Simulation summary

Within r²SCAN, Ag2 Ba1 Ca1 Cd2 (P-3m1, #164) is found to have a crystallographic density D_x of 6.092 g cm⁻³, a mean NN distance of 3.063 Å, an a-axis length of 4.936 Å, a c of 7.984 Å and an average Cd-site bond length (10 nearest neighbors) of 3.265 Å.
Bi2 Ga3 In1 P2 (Amm2, #38) was studied in r²SCAN, where its crystallographic density D_x equals 6.153 g cm⁻³, its mean NN distance equals 2.527 Å, its a-axis length equals 4.247 Å, its cell parameter along the b axis equals 8.401 Å, its c equals 12.16 Å and its average Bi-site bond length (4 nearest neighbors) equals 2.723 Å.
Within r²SCAN, As5 Ga6 N1 (P31m, #157) is found to have a crystallographic density D_x of 5.481 g cm⁻³, a mean NN distance of 2.242 Å, an a-axis length of 6.675 Å, a c of 6.335 Å, a mean bond length at the N site for 4-fold coordination of 2.008 Å and a mean bond length at the As site for 4-fold coordination of 2.451 Å.
Hf1 N3 Ta1 V1 (P-6, #174) was studied in r²SCAN, where its crystallographic density D_x equals 11.41 g cm⁻³, its mean NN distance equals 2.100 Å, its a-axis length equals 5.152 Å, its c equals 2.865 Å and its average Hf-site bond length (3 nearest neighbors) equals 2.089 Å.